Computed values

Q: What does r²SCAN+rVV10 give for a shorted capacitor of polar (Pca21) Hf0.5Zr0.5O2 (001) between W(110) electrodes (8 cation planes thick, ordered alloy, at -1% biaxial strain, bcc W strained to fit the film, abrupt single-domain model, polarization counted from cubic fluorite) (remark: this method missed its lab check; includes any change in the interface's bonding)?
A: The switching-induced shift of the electron injection barrier (P away from minus toward the electrode) is -0.22 eV, the Φ_n(P away from electrode) − Φ_n(P toward electrode), scaled to a thick film is -0.21 eV and the effective screening length of the electrodes is -0.016 Å.

Q: What does rev-vdW-DF2 give for TiCl₃(ads) → TiCl₂(ads) + Cl(ads) on Al-terminated Al₃Ti(110) (remark: this method puts whole depositions too far uphill)?
A: The energy of reaction with all species adsorbed separately is 0.28 eV.

Task: estimate the HSE06 on r²SCAN geometries result for an O atom (of a hydroxyl; neighbours Ga at 1.88 Å (which has 4 O), Zn at 2.03 Å (4 O), Zn at 2.14 Å (6 O); H at 1.020 Å; 1.02 Å from the defect) at interstitial H (charge +1; as a hydroxyl; nearest metals Ga at 2.3 Å, Ga at 2.3 Å, Zn at 2.7 Å, In at 2.8 Å and Zn at 3.0 Å) in amorphous mixed oxide of indium, gallium and zinc in the atomic proportions 2:1:2 (remark: such values missed their lab check; a learned potential made the glass; the sign means little, as η is near 1).
Answer: nuclear quadrupole coupling constant C_Q of ¹⁷O 3.62 MHz and electric-field-gradient (EFG) asymmetry η 0.90

Q: What does transition-state theory on optB88-vdW//r²SCAN+rVV10 give for the reaction TiI4 → TiI3* + I* (opening one of the surface's Si-Si bonds) on dimerized Si(100)-(2×1) surface saturated with one H atom per dimer atom (1.18 nm² surface unit cell, gas-phase pressure of 10 Pa) (remark: r2SCAN+rVV10 missed its lab check on sticking probabilities; the product can fall back, so it assumes a further step that takes 1 s; with estimated vibrations)?
A: The base-10 logarithm of the per-site net rate in s⁻¹ at 150 °C, assuming no competing reactions is -19.1, the base-10 logarithm of the per-site net rate in s⁻¹ at 250 °C, assuming no competing reactions is -18.2, the base-10 logarithm of the per-site net rate in s⁻¹ at 350 °C, assuming no competing reactions is -17.6 and the base-10 logarithm of the per-site net rate in s⁻¹ at 450 °C, assuming no competing reactions is -17.1.